Calculated properties

We ran DFT-PBEsol on a P interstitial in cubic BAs (charge +1) (remark: from a small supercell, whose images affect the defect strongly) and found that its interatomic distance r(P–As) to the 3rd closest As atom is 2.71 Å, its spring constant for stretching between phosphorus and the 3rd closest arsenic atom is 4.2 eV/Å², its P–B distance (4th nearest B atom) is 2.72 Å and its k_stretch(P–B) for the 4th nearest B is 0.2 eV/Å².